Calculated properties

When AuPt2Hf (P4/mmm) is calculated with r²SCAN, the in-plane ρλ product is 19.36 10⁻¹⁶ Ω m² and the out-of-plane (c-axis) ρλ product is 8.538 10⁻¹⁶ Ω m². We ran r²SCAN on Cu2InBa (R3m) and found that its in-plane ρλ product is 14.72 10⁻¹⁶ Ω m² and its out-of-plane (c-axis) ρλ product is 59.39 10⁻¹⁶ Ω m². We ran r²SCAN on NiTa (P4/mmm) and found that its in-plane ρλ product is 5.429 10⁻¹⁶ Ω m² and its out-of-plane (c-axis) ρλ product is 6.423 10⁻¹⁶ Ω m². We ran r²SCAN on BaAgIn2 (R3m) and found that its in-plane ρλ product is 18.09 10⁻¹⁶ Ω m² and its out-of-plane (c-axis) ρλ product is 27.15 10⁻¹⁶ Ω m². When L10 CdPt is calculated with r²SCAN, the in-plane ρλ product is 12.66 10⁻¹⁶ Ω m² and the out-of-plane (c-axis) ρλ product is 9.390 10⁻¹⁶ Ω m². We ran GGA-PBEsol on YSc2GaN (P4/mmm) and found that its in-plane ρλ product is 20.39 10⁻¹⁶ Ω m², its out-of-plane (c-axis) ρλ product is 19.68 10⁻¹⁶ Ω m², its ν (Hill average) is 0.200, its longitudinal wave velocity of the polycrystalline aggregate is 6.709 km s⁻¹, its shear sound speed (polycrystalline) is 4.111 km s⁻¹ and its θD^el is 517.5 K. We ran r²SCAN on HfLiNi (I4mm) and found that its in-plane ρλ product is 14.89 10⁻¹⁶ Ω m² and its out-of-plane (c-axis) ρλ product is 19.50 10⁻¹⁶ Ω m². We ran r²SCAN on TiRhCu2 (I4/mmm) and found that its in-plane ρλ product is 11.63 10⁻¹⁶ Ω m² and its out-of-plane (c-axis) ρλ product is 27.09 10⁻¹⁶ Ω m². We ran r²SCAN on zirconium monophosphide (R3m) and found that its in-plane ρλ product is 38.98 10⁻¹⁶ Ω m² and its out-of-plane (c-axis) ρλ product is 88.68 10⁻¹⁶ Ω m². We ran r²SCAN on Pd2PtTi (P4/mmm) and found that its in-plane ρλ product is 33.54 10⁻¹⁶ Ω m² and its out-of-plane (c-axis) ρλ product is 42.65 10⁻¹⁶ Ω m². We ran r²SCAN on Sc2GaP (R-3m) and found that its in-plane ρλ product is 14.24 10⁻¹⁶ Ω m² and its out-of-plane (c-axis) ρλ product is 19.85 10⁻¹⁶ Ω m². When Pt (I4/mmm) is calculated with vdW-DF3-opt1, the in-plane ρλ product is 4.074 10⁻¹⁶ Ω m², the out-of-plane (c-axis) ρλ product is 3.409 10⁻¹⁶ Ω m² and the structural energy difference ΔE relative to the fcc phase is 7.42 meV atom⁻¹. When TaGe (P-6m2) is calculated with r2SCAN+D3(BJ)-ATM, the in-plane ρλ product is 11.72 10⁻¹⁶ Ω m² and the out-of-plane (c-axis) ρλ product is 12.86 10⁻¹⁶ Ω m². When InRu3Ti2 (P4/mmm) is calculated with GGA-PBEsol, the in-plane ρλ product is 14.73 10⁻¹⁶ Ω m², the out-of-plane (c-axis) ρλ product is 11.88 10⁻¹⁶ Ω m², the ν (Hill average) is 0.301, the longitudinal wave velocity of the polycrystalline aggregate is 5.993 km s⁻¹, the shear sound speed (polycrystalline) is 3.195 km s⁻¹ and the θD^el is 432.7 K. When Sn3CuSr (I4mm) is calculated with GGA-PBEsol, the in-plane ρλ product is 14.04 10⁻¹⁶ Ω m², the out-of-plane (c-axis) ρλ product is 56.13 10⁻¹⁶ Ω m², the ν (Hill average) is 0.351, the longitudinal wave velocity of the polycrystalline aggregate is 3.499 km s⁻¹, the shear sound speed (polycrystalline) is 1.675 km s⁻¹ and the θD^el is 191.2 K. We ran GGA-PBEsol on La2PTe (P4/mmm) (on the lattice of La2AsTe) and found that its in-plane ρλ product is 20.68 10⁻¹⁶ Ω m² and its out-of-plane (c-axis) ρλ product is 22.09 10⁻¹⁶ Ω m². When TaW2Nb2 (I4/mmm) is calculated with GGA-PBEsol, the in-plane ρλ product is 5.907 10⁻¹⁶ Ω m², the out-of-plane (c-axis) ρλ product is 8.098 10⁻¹⁶ Ω m², the ν (Hill average) is 0.372, the longitudinal wave velocity of the polycrystalline aggregate is 4.722 km s⁻¹, the shear sound speed (polycrystalline) is 2.134 km s⁻¹ and the θD^el is 280.5 K. We ran GGA-PBEsol on CuMg3Ca2 (R-3m) and found that its in-plane ρλ product is 12.63 10⁻¹⁶ Ω m², its out-of-plane (c-axis) ρλ product is 13.65 10⁻¹⁶ Ω m², its ν (Hill average) is 0.289, its longitudinal wave velocity of the polycrystalline aggregate is 4.952 km s⁻¹, its shear sound speed (polycrystalline) is 2.699 km s⁻¹ and its θD^el is 308.9 K. When InTi3 (P4/mmm) is calculated with r²SCAN, the in-plane ρλ product is 11.07 10⁻¹⁶ Ω m² and the out-of-plane (c-axis) ρλ product is 20.16 10⁻¹⁶ Ω m². We ran GGA-PBEsol on LaPtP (I41md) and found that its in-plane ρλ product is 21.89 10⁻¹⁶ Ω m², its ν (Hill average) is 0.330, its longitudinal wave velocity of the polycrystalline aggregate is 4.485 km s⁻¹, its shear sound speed (polycrystalline) is 2.259 km s⁻¹ and its θD^el is 275.1 K. We ran DFT-LDA on indium (I4/mmm) (under uniaxial strain of +1% in the [001] direction) and found that its in-plane ρλ product is 7.725 10⁻¹⁶ Ω m² and its out-of-plane (c-axis) ρλ product is 7.329 10⁻¹⁶ Ω m². When RhTa (P4/mmm) is calculated with r²SCAN, the in-plane ρλ product is 6.373 10⁻¹⁶ Ω m² and the out-of-plane (c-axis) ρλ product is 6.246 10⁻¹⁶ Ω m². We ran GGA-PBEsol on AlPdO2 (R-3m) and found that its in-plane ρλ product is 15.65 10⁻¹⁶ Ω m², its out-of-plane (c-axis) ρλ product is 309.7 10⁻¹⁶ Ω m², its ν (Hill average) is 0.290, its longitudinal wave velocity of the polycrystalline aggregate is 7.115 km s⁻¹, its shear sound speed (polycrystalline) is 3.869 km s⁻¹ and its θD^el is 590.5 K. When ordered Hf0.5Ti1.5Zn (P4mm) is calculated with GGA-PBEsol, the in-plane ρλ product is 9.416 10⁻¹⁶ Ω m², the out-of-plane (c-axis) ρλ product is 16.36 10⁻¹⁶ Ω m², the ν (Hill average) is 0.301, the longitudinal wave velocity of the polycrystalline aggregate is 5.074 km s⁻¹, the shear sound speed (polycrystalline) is 2.705 km s⁻¹ and the θD^el is 353.2 K.